First-principles data

* HPb₂PF₁₀ in P1̄, Sb_Pb, 1 in 4: rVV10 (remark: doubtful: differences from other cells or methods may come from unequal k-meshes, smearings or other settings) highest spin moment of any atom 0.215 μ_B
* Sn2Ge3STe4 in Cm: r²SCAN mean shortest distance from Ge to any other atom 2.454 Å
* ZrNi₄P₂ in P4₂/mnm: HSEsol density of states N(E) averaged over approximately EF ± 0.4 eV 0.496 states/eV per atom
* LiLuSTe in P3m1, (112̄0) surface, 12.2 Å film: r²SCAN E_vac − E_CBM 2.96 eV
* MgAg2Cu in I4/mmm, (100) surface, 8.0 Å film: PET-MAD-S 1.6 (machine-learned potential) surface energy 1.13 J/m2
* HgZnSe₂ in P4̄m2, Oᵢ⁰, 32-atom cell: r2SCAN0 computed widest band gap in the vicinity of the Fermi level 1.783 eV, computed energy gap between occupied and unoccupied states 1.783 eV
* AgCu₂Al in Pmmn, (100) surface, 6.4 Å film: HSEsol (remark: doubtful: it includes the strain energy of another functional's geometry) surface energy 1.37 J/m2
* Mg4Pd3Au in R-3m, neutral Pd vacancy (site 2 of 2), 32-atom cell, from the pure elements: r2SCAN+SOC (remark: doubtful: it includes the strain energy of another functional's geometry) formation energy 1.31 eV
* ZrAgAl, (001)-cut slab, about 11 Å thick (on the ordered crystal's own axes), with Au for the outermost Ag: r²SCAN density of states N(E) averaged over approximately EF ± 0.2 eV 0.579 states/eV per atom
* Rb₂NaAs in P6₃/mmc, Sn_As, 1 in 8: r²SCAN total spin moment ms of the cell 1.001 μ_B, highest spin moment of any atom 0.381 μ_B
* CrIrGa2 in Fm-3m, Ru substituting for Ir, 1 in 8: GGA-PBEsol a 6.022 Å, average nearest-neighbor distance at the 8-coordinate dopant site 2.585 Å, volume change per atom -0.261 %
* Mg₂RhSi in P6₃/mmc, (101̄0) surface, 10.8 Å film: r2SCAN+rVV10 electron work function 3.74 eV
* BaMgAu₂Zn in I4̄m2: TM (remark: doubtful: it includes the strain energy of another functional's geometry) ΔEf -0.42 eV per atom
* Mo₂NbVSe₈ in Pmm2: HSE06+D3(BJ) ΔEf -0.80 eV per atom
* WInO4 in Cmmm, (010) surface, 10.5 Å film: HSEsol computed E_gap 0.00 eV
* Ir₄Co₅ in I4/mmm, (100) surface, 7.7 Å film: HISS density of states N(E) averaged over approximately EF ± 0.2 eV 0.333 states/eV per atom, spin polarization around the Fermi energy 14.01 %, highest spin moment of any atom 2.325 μ_B